DFT results

Task: estimate the hybrid DFT (HSE06) result for an N vacancy with added 2 H near the interface of Si3N4 on the polar faces of Al0.25Ga0.75N (1.4 Å into the Al0.25Ga0.75N from interface 1, the metal face, (0001), of Al0.25Ga0.75N against Si3N4) (remark: one site in one model; the passivant doesn't stay bonded at the defect; its depth differs with its charge; this method missed its lab check).
Answer: transition level above valence band of Al0.25Ga0.75N (+3/+1) 2.19 eV

Task: estimate the hybrid DFT (HSE06) result for interstitial H near the interface of Al2O3 on Al0.25Ga0.75N(0001) (4.8 Å into the amorphous Al2O3 from interface 1, the Ga face, (0001), of Al0.25Ga0.75N against Al2O3, bonded to 1 O at charge +1, bonded to 1 Al at charge -1) (remark: one site in one model; a metastable level; the H stays a proton, with its electrons on the stack's own atoms; this method missed its lab check).
Answer: transition level above valence band of Al0.25Ga0.75N (0/-1) 1.87 eV, transition level below conduction band of Al0.25Ga0.75N (0/-1) 1.84 eV, transition level above valence band of amorphous Al2O3 (0/-1) 2.48 eV and transition level below conduction band of amorphous Al2O3 (0/-1) 2.95 eV

Q: What does DFT (r2SCAN) give for an Al vacancy near the SiO2/polar-Al0.25Ga0.75N interfaces (1.4 Å into the Al0.25Ga0.75N from interface 2, the N face, (000-1), of Al0.25Ga0.75N against SiO2, at a site bonded to 4 N) (remark: one site in one model; the defect moves or rebonds away from this site; includes a wider rearrangement of the stack; the same calculation in HSE06 missed its lab check)?
A: The transition level above valence band of Al0.25Ga0.75N (+1/0) is 1.46 eV and the transition level above valence band of Al0.25Ga0.75N (0/-1) is 0.98 eV.